PBEsol on r2SCAN geometries gives Sn in solid solution in NbN [P-6m2, hexagonal] (rich limits set by the pure elements or spontaneous vacancies, ignoring other compounds) (remark: not checked against measurements) an equilibrium activation energy of diffusion as an interstitial, from its most stable site (Nb-rich) of 11.95 eV and an equilibrium activation energy of diffusion as an interstitial, from its most stable site (N-rich) of 14.61 eV.
r2SCAN+rVV10 predicts that a surface Si atom (bonded to Si and 4 Ti, and to Mo of the adsorbate; level with the adsorbate-free surface's top heavy atom; one of 2 alike) beside reacted MoCl5 (split into Cl3Mo (on Si and Ti) and 2 × Cl (on Ti)) on bare C54-TiSi2(001) (coverage 0.64 per nm²) (remark: the thin slab distorts; the surface is metastable, as it has a lower form; may be in another magnetic state; other products may be lower) has a bond length Si-Si of 2.50 Å, a shortest bond length Si-Ti of 2.57 Å, a longest bond length Si-Ti of 2.81 Å and a bond length Si-Mo (to the adsorbate) of 2.52 Å.
ωB97M-V//ωB97X-D3(BJ) (ωB97X-V for some structures) gives the post-reactive complex for MoH2(O)Cl2 + AlH3 → MoH3(O)Cl + AlH2Cl (ligand exchange, gas phase) (singlet) (remark: not checked against measurements) an enthalpy at 298 K relative to the separated reactants of -225.9 kJ/mol.
r2SCAN+rVV10 gives the etch step *Mg + *OH + HF(g) → *Mg-F + H2O(g) (HF turning OH into H2O) on hydroxylated MgO(111) surface carrying 13.1 bridging OH groups per nm² (0.91 nm² cell) (remark: the saddle may be that of another motion) a change in the cell's outward dipole (at the transition state, from the surface before the step) of -0.96 e Å.
BEEF-vdW on rev-vdW-DF2 geometries gives an ordered monolayer of the amine C8H19N (R-NH2 → RNH2*, R = octyl) on adsorbate-free NiAl(110) (remark: not checked against measurements; a small difference, which magnifies errors) a reaction energy per added molecule (on going from 3.46 to 4.33 per nm², negative if favourable) of -1.5 eV.
HSE06 on r2SCAN geometries gives a Ga atom (bonded to 4 O; to 5 O without the defect; 2.29 Å from the defect) at an O vacancy (charge +2; the missing O was bonded to 1 In, 2 Ga and 1 Zn; nearest metals In at 2.2 Å, Ga at 2.3 Å, Ga at 2.3 Å, Zn at 2.4 Å and Ga at 3.2 Å) in a-InGaZnO (In:Ga:Zn = 1:2:1) (remark: such values missed their lab check; a learned potential made the glass; includes a lasting rearrangement of the glass) a quadrupole coupling C_Q of ⁷¹Ga of 18.2 MHz.
DD-PBE0 on HSE06 geometries gives a rhodium-for-hafnium substitution in monoclinic HfO2 (charge +2, spin 3/2, about C1 symmetry, nucleus: Rh with 6 O at 1.85 to 2.13 Å, part of the defect and with the most spin) (remark: transition-metal guests' couplings missed their lab check; a lower, rearranged state exists; the orbital term is left out, and may be large) an isotropic ¹⁰³Rh hyperfine coupling a of 26.2 MHz and an axial ¹⁰³Rh hyperfine coupling b (A∥ = a + 2b) of -6.84 MHz.
HSE06 on r2SCAN geometries gives an O atom (bonded to 1 In and 2 Ga at 1.85 to 2.00 Å) in amorphous In-Ga-Zn oxide (In:Ga:Zn = 1:4:1) (defect-free, quenched sample 3) (remark: such values missed their lab check; a learned potential made the glass) a quadrupole coupling C_Q of ¹⁷O of 5.90 MHz.
hybrid DFT (HSE06) gives V_O near the interfaces of a Hf0.5Zr0.5O2/SiO2 bilayer on Si(001) (0.6 Å into the amorphous SiO2 from interface 2, the first interface of SiO2 with Hf0.5Zr0.5O2, at a site bonded to 2 Si) (remark: one site in one model; shallow levels aren't counted) a stable charge across the gap of Si of 0.00 e.
r2SCAN on HSE06 geometries gives the aluminum vacancy complexed with an interstitial hydrogen atom in theta-Al2O3 (charge +1, spin 3/2, on the Al site with 4 O at a mean 1.77 Å, about Cs symmetry, nucleus: O with 3 Al at 1.80 to 1.94 Å, 4.76 Å from the atom with the most spin, mean of 2 alike) a quadrupole coupling eQVzz/h of ¹⁷O of -5.56 MHz and a net spin on the atom (in its Voronoi cell) of 0.431 electrons.
HSE06 ΔSCF on r2SCAN+rVV10 geometries gives an N atom (in a molecule with no bond to the surface; bonded to 2 N; accepting an H bond from O) of intact adsorbed benzotriazole on trimethylsilylated α-cristobalite SiO2(101) (2.4 OSiMe3/nm², 2.4 OH/nm²) (coverage 0.61 per nm²) (remark: its lab check passed, but had no case like this; one of several forms of this termination) a core-level N 1s binding energy (from the vacuum level of the adsorbate-free surface, calibrated to one measured line) of 405.70 eV.
HSE06-D3(BJ)//r2SCAN+rVV10 gives the etch step (*Ge)GeBr3 → *GeBr + GeBr2(g) (GeBr2 leaving; once the site has reacted with 2 HBr) on H-Ge(100) surface (2×1, 1 H on each dimer atom) (1.28 nm² cell) (remark: its k-points omit Γ, so the gap may be too wide; the saddle covers only part of the step) a calculated gap of the thin slab with its surface states (at the transition state) of 1.27 eV.